Simulation summary

With r²SCAN, we obtain for tetragonal lanthanum silver oxysulfide (LaAgOS) (space group P4/nmm, No. 129) a pressure dependence ∂νi/∂P of the highest-frequency vibration of 3.5 cm-1/GPa, a Grüneisen parameter γi of the highest-wavenumber mode of 0.58, a min. Grüneisen γ (modes ≥ 50 cm-1) of 0.58 and a bulk modulus of 77 GPa. With r²SCAN, we obtain for Ti3Cu3O (space group Fd-3m) an average linear CTE at 1000 K of 10.0 ppm/K and an average linear CTE at 1300 K of 9.8 ppm/K. With HSE06 + SOC, we obtain for electrons in KNaMoO2F4 (space group P4/nmm) (remark: The electrons are so heavy that they may hop rather than move in bands, which the calculation assumes) a S (600 K, doping 1e+18 cm⁻³) of -807 μV K⁻¹, a S (600 K, doping 1e+19 cm⁻³) of -609 μV K⁻¹, a S (600 K, doping 1e+20 cm⁻³) of -410 μV K⁻¹ and a S (600 K, doping 1e+21 cm⁻³) of -207 μV K⁻¹. With r²SCAN, we obtain for orthorhombic Sr2ZnTeS5 (space group Cmc2_1, No. 36) a maximum electronic contribution to the Pockels coefficient of 4.24 pm/V. Calculations on monoclinic Pb2TiO(SeO3)2ClF (space group P2_1, No. 4) with r²SCAN (remark: signs depend on the cell's orientation) yield a d34 coefficient of -2.5 pC/N and a d36 coefficient of 0.9 pC/N. With r²SCAN, we obtain for tetragonal SrTe3O8 (space group P4_2/m, No. 84) a frequency of the highest phonon mode of 749 cm-1, an ωLO,max at Γ of 731 cm-1, a mean phonon frequency of 350 cm-1, a Debye temperature θD from the average phonon frequency of 672 K, a largest phonon DOS gap of 6 cm-1 and a zero-point energy of 65.1 meV atom⁻¹. Calculations on jeppeite (potassium hexatitanate) with r²SCAN yield a frequency of the highest phonon mode of 955 cm-1, an ωLO,max at Γ of 955 cm-1, a mean phonon frequency of 371 cm-1, a Debye temperature θD from the average phonon frequency of 711 K, a largest phonon DOS gap of 0 cm-1 and a zero-point energy of 68.9 meV atom⁻¹. Calculations on hexagonal Ba2CuZn2P3 (space group P6_3/mmc, No. 194) with r²SCAN yield a u_rms of Ba along c at 298 K of 0.094 Å, a 298 K rms displacement ⟨u_⊥c²⟩^(1/2) of barium atoms of 0.091 Å, a u_rms of Cu along c at 298 K of 0.094 Å, a 298 K rms displacement ⟨u_⊥c²⟩^(1/2) of copper atoms of 0.097 Å, a u_rms of Zn along c at 298 K of 0.097 Å and a 298 K rms displacement ⟨u_⊥c²⟩^(1/2) of zinc atoms of 0.102 Å.